rVV10 predicts that Bi substituting for Te (next to 3 As) in Sn2As2Te5 (space group P-3m1) (1 in 20) (remark: doubtful) has an energy of substitution of -0.09 eV.
r²SCAN predicts that a two-dimensional (2D) nanosheet of palladium tetrafluoride has a work function Φ of 9.60 eV.
PBEsol gives a neutral P vacancy (site 3 of 4) in Ga3Al5P4As4 (space group R3m) (48-atom cell) (remark: doubtful) a M_tot per cell of 0.375 μB and a highest spin moment of any atom of 0.034 μB.
r²SCAN predicts that a (100)-oriented surface of Mn2Zr2CGe2 (space group I4/mmm) (7.6 Å film) has a surface energy γ of 1.80 J/m^2.
HISS gives a (11-20)-oriented surface of CoNi3Cu2 (space group P3m1) (3.7 Å film) a net magnetization of 0.81 μB/atom.
HISS predicts that a (001)-oriented surface of YScN2 (space group I41/amd) (7.0 Å film) has an E_vac − E_CBM of 2.15 eV.
r²SCAN gives VCo7 (space group P-6m2) (remark: doubtful) an a-axis length of 4.994 Å and a unit-cell edge length c of 4.017 Å.
rev-vdW-DF2 gives a two-dimensional (2D) nanosheet of SnTaVS6 (space group Cm) (2 layers) a work function Φ of 5.94 eV.
r²SCAN gives HfTa2NbC4 (space group R3m) an average DOS within approximately ±0.4 eV of the Fermi level of 0.290 states/eV per atom.
optB88-vdW gives a Fe_Li center (site 1 of 2) in Föppl-structure lithium peroxide (1 in 36) (remark: doubtful: it includes the strain energy of another functional's geometry) an energy of substitution of 2.47 eV.
HSE06+D3(BJ) gives ordered SnS0.25Se1.75 (space group Cm) (remark: doubtful: it includes the strain energy of another functional's geometry) a ΔHf of -0.45 eV/atom.
r²SCAN gives a neutral Mg_Zn center (site 2 of 3) in MgHgZn3Te5 (space group Cm) (30-atom cell, from the pure elements) an E_f of -1.00 eV.
r²SCAN gives VMn2Ga (space group Fm-3m) (remark: doubtful) a reflectance R at λ = 589 nm of 47.76 % and an index of refraction at 193 nm of 1.582.
MACE-MPA-0 (machine-learned potential) gives BaCu2Al (space group R-3m) a cell volume per atom of 23.4 Å³/atom.
r²SCAN predicts that a Bi_Ni center in nickel tungstate (space group P2/c) (1 in 4) (remark: not the ground state) has a M_tot per cell of 5 μB and a highest spin moment of any atom of 1.608 μB.
PET-MAD-S 1.6 (machine-learned potential) gives a Bi_Sb center (site 6 of 8) in ordered In0.75Al0.25Sb (space group Cm) (1 in 16) an energy of substitution of 0.36 eV.
HSE06 gives a (11-20)-oriented surface of BaMg2Ag2Ga2 (space group R-3m) (11.3 Å film) (remark: doubtful: it includes the strain energy of another functional's geometry) a surface energy γ of 0.76 J/m^2.
HSE06 predicts that a neutral Zr_Nb center in ZrTiNbN3 (space group C2/c) (36-atom cell, from the pure elements) (remark: doubtful: it includes the strain energy of another functional's geometry) has an E_f of -1.53 eV.
HSE06 gives Ag substituting for Mg in MgCd2HgTe4 (space group Pm) (1 in 4) a calculated widest band gap in the vicinity of the Fermi level of 1.129 eV and a calculated highest occupied to lowest unoccupied eigenvalue gap of 0.000 eV.
r²SCAN gives Sn5Ge11 (space group P1) an average DOS within approximately ±0.4 eV of the Fermi level of 0.069 states/eV per atom.
r²SCAN predicts that a Si_O center in 3R-copper indium oxide (1 in 26) has a M_tot per cell of 2 μB and a highest spin moment of any atom of 0.291 μB.
r²SCAN predicts that a Pb_Mg center (site 1 of 5) in Mg15Y (space group P-6m2) (1 in 45) has an a-axis length of 6.488 Å, a unit-cell edge length c of 10.33 Å, an average of the 12 shortest interatomic distances from the doping site of 3.222 Å and a volumetric strain based on volume per atom of 0.309 %.
r²SCAN gives SrAu2Zn2 (space group I4/mmm) an a-axis length of 4.260 Å and a unit-cell edge length c of 11.75 Å.
rev-vdW-DF2 predicts that a (110)-oriented surface of ZrTaRu (space group I4mm) (11.3 Å film) has an average DOS within approximately ±0.2 eV of the Fermi level of 0.858 states/eV per atom.
SevenNet-l3i5 (machine-learned potential) predicts that TaNbWMo3 (space group P21/m) has a G_VRH of 44.68 GPa, a Young's modulus (Voigt–Reuss–Hill average) of 125.9 GPa, a Poisson's ratio (Hill) of 0.409, an aggregate compressional wave velocity VP of 4.844 km s⁻¹, a transverse acoustic velocity vT in polycrystalline form of 1.899 km s⁻¹ and a ΘD (elastic) of 250.9 K.
r²SCAN+SOC gives a (11-20)-oriented surface of In5Te2SeS2 (space group R-3m) (6.2 Å film) (remark: doubtful: it includes the strain energy of another functional's geometry) a surface energy γ of 0.26 J/m^2.
PBEsol+DMFT gives ZrFe2Sn (space group Fm-3m) a calculated electronic band gap of 0.00 eV.
r²SCAN gives a Cu_Si center (site 5 of 5) in silicon carbide (space group P3m1) (1 in 35) an energy of substitution of 5.24 eV.
r²SCAN+SOC predicts that NbVC (space group P3m1) has an average DOS within approximately ±0.4 eV of the Fermi level of 0.524 states/eV per atom.
HSE06 gives a (010)-oriented surface of silver aluminum sulfide (space group Pna21) (15.7 Å film) a mean distance to the closest neighbouring atom of 2.305 Å, a separation of the film's two opposite outermost atomic planes of 14.98 Å and a shortest nearest-neighbor distance of 2.129 Å.
HSE06 predicts that a neutral V_Ca center (3-fold site) in SrCa4Ag2 (space group P21/m) (28-atom cell, from the pure elements) (remark: doubtful: it includes the strain energy of another functional's geometry) has an E_f of 1.33 eV.
HSE03+SOC gives a (100)-oriented surface of Hf2CN (space group P4/nmm) (9.7 Å film) a work function Φ of 3.15 eV.